First-principles data

| Formula | Symmetry | Case | Method | Remark | Result |
|---|---|---|---|---|---|
| clean m-ZrO2(-111) | - | F atom (bonded to C; F-C 1.31 Å; one of 2 alike) of intact adsorbed hexafluorobutadiene, θ = 0.75 nm⁻² | r2SCAN+rVV10 | at best metastable, as a reacted form is lower | z − z(top heavy atom of the adsorbate-free surface) 3.5 Å |
| step Ir(cyclo-CCH2CH2CHCHCH2CH2CH)(EtCp)* → Ir(EtCp)* + cyclo-CCH2CH2CHCHCH2CH2CH* on Ir(100) | - | - | optB88-vdW//rev-vdW-DF2 | this method puts whole depositions too far uphill; an adsorbate's ring lies on the surface, and has nearly left its metal | ΔE_rxn (species adsorbed separately) -0.27 eV |
| w-AlN | - | C_N–S_N pair, ground-state configuration in each charge state | r²SCAN | not checked against measurements | P_min (q = 0), lowest principal value of the elastic dipole tensor Pij (P > 0 for expansion) 19.0 eV; intermediate principal elastic dipole component, charge 0 (sign convention: positive = expansive) 22.2 eV; largest eigenvalue of the defect force-dipole tensor at charge 0 (positive when the defect expands the lattice) 22.2 eV |
| Ru2Al3 | #139 | solute V atoms, chemical-potential range limited by precipitation of the pure elements or by vacancies forming spontaneously, without other compounds as competing phases | optB86b-vdW on r2SCAN geometries | the same calculation in r2SCAN missed its lab check; this route is in doubt | activation energy for Ru-vacancy-mediated diffusion at equilibrium under Ru-rich conditions, referenced to the most stable site 7.50 eV; Q (V_Ru mechanism, equilibrium, Al-rich, from the most stable site) 3.69 eV |